DFT results

[HSE06] GeAs₂Te₄ (#160) (remark: without spin-orbit coupling): calculated band gap = 0.05 eV
[PBEsol] CrGe₂ (#180), (10-12) face, no spin: surface energy = 1.39 J/m2